Compound  System  Theory  Remark  Result
isolated neutral Na–Cs atom pair  lowest electronic state obtained, classical binary collision, repulsive part of the potential only, energy in the centre-of-mass frame  scalar-relativistic CCSD(T)  not checked against measurements; the basis may hold a barely bound electron too tightly  σ$_{m}$ at 3000 eV 0.529 Å²
isolated neutral Be–Sn atom pair  lowest electronic state obtained, classical binary collision, repulsive part of the potential only, energy in the centre-of-mass frame  scalar-relativistic ωB97M-V  not checked against measurements  σ$_{m}$ at 100 eV 2.49 Å²; σ$_{m}$ at 300 eV 1.36 Å²; σ$_{m}$ at 1000 eV 0.592 Å²; σ$_{m}$ at 3000 eV 0.245 Å²
isolated neutral N–Ta atom pair  lowest electronic state obtained, classical binary collision, repulsive part of the potential only, energy in the centre-of-mass frame  scalar-relativistic MP2  not checked against measurements; less sure, as one determinant describes the pair poorly  σ$_{m}$ at 300 eV 1.64 Å²; σ$_{m}$ at 1000 eV 0.847 Å²; σ$_{m}$ at 3000 eV 0.405 Å²
isolated neutral N–Sb atom pair  lowest electronic state obtained, classical binary collision, repulsive part of the potential only, energy in the centre-of-mass frame  scalar-relativistic Hartree-Fock  not checked against measurements  σ$_{m}$ at 100 eV 3.12 Å²; σ$_{m}$ at 300 eV 1.76 Å²; σ$_{m}$ at 1000 eV 0.849 Å²; σ$_{m}$ at 3000 eV 0.376 Å²
an isolated pair of neutral Zn and W atoms  lowest electronic state found, classical scattering by the repulsive part of the potential, by centre-of-mass energy  scalar-relativistic r²SCAN  not checked against measurements  σ$_{m}$ at 100 eV 4.38 Å²; σ$_{m}$ at 300 eV 2.80 Å²; σ$_{m}$ at 1000 eV 1.61 Å²; σ$_{m}$ at 3000 eV 0.910 Å²
isolated neutral Al–Sn atom pair  lowest electronic state obtained, classical binary collision, repulsive part of the potential only, energy in the centre-of-mass frame  scalar-relativistic LDA  not checked against measurements; the basis may hold a barely bound electron too tightly  σ$_{m}$ at 3000 eV 0.555 Å²
isolated neutral Se–Ru atom pair  lowest electronic state obtained, classical binary collision, repulsive part of the potential only, energy in the centre-of-mass frame  scalar-relativistic LDA  not checked against measurements  σ$_{m}$ at 100 eV 4.37 Å²; σ$_{m}$ at 300 eV 2.86 Å²; σ$_{m}$ at 1000 eV 1.56 Å²; σ$_{m}$ at 3000 eV 0.827 Å²
isolated neutral C–Mg atom pair  lowest electronic state obtained, classical binary collision, repulsive part of the potential only, energy in the centre-of-mass frame  scalar-relativistic ωB97M-V  not checked against measurements  σ$_{m}$ at 100 eV 1.69 Å²; σ$_{m}$ at 300 eV 0.831 Å²; σ$_{m}$ at 1000 eV 0.339 Å²; σ$_{m}$ at 3000 eV 0.116 Å²